DFT results

Compound, Symmetry, System, Functional, Remark, Result, observed
Mo3Co2Si3, Cmcm, -, RPBE, doubtful: it includes the strain energy of another functional's geometry, energy of formation -0.34 eV/atom, -
Al3P2As, Cm, -, LAK, doubtful: it includes the strain energy of another functional's geometry, energy of formation -0.69 eV/atom, -
ordered SnS0.5Se1.5, P2_1/m, -, r2SCAN+D3(BJ), -, volume 25.6 Å³/atom, -
ScInGa2Al4O12, P1, -, DFT-PBEsol, doubtful, hole mass (harmonic mean over directions) 4.275 m_e, -
Ta2NbN3(0 1 0) surface, Imm2, slab thickness = 4.5 Å, DFT-PBEsol, -, density of states within about 0.2 eV of the Fermi level 0.707 states/eV per atom, -
Cd3SeS2, Imm2, "S-site Te, 1 in every 10 substituted", MACE-MPA-0+D3(BJ) (machine-learned potential), -, substitution energy 0.81 eV, -
Hf6CN5, C2/m, -, PET-OMat-S (machine-learned potential), -, shear modulus (Hill average) 147.7 GPa; Young's modulus (Hill average) 370.5 GPa; Poisson's ratio (Hill average) 0.254; longitudinal speed of sound in a polycrystal 5.762 km/s; transverse speed of sound in a polycrystal 3.308 km/s; elastic Debye temperature 480.2 K, -
diamond cubic silicon(1 1 1) surface, -, 6.3 Å layer with hydrogen surface passivation, DFT (LDA), -, calculated band gap 1.29 eV, bulk Si (Fd-3m): band gap = 1.1 eV (bulk)